At the PET-OMat-S (machine-learned potential) level, niobium at the zirconium position (Nb(Zr)) in Ni4CrZr (space group F-43m) (1 in 4) (remark: not the ground state) shows a substitutional energy of 0.84 eV.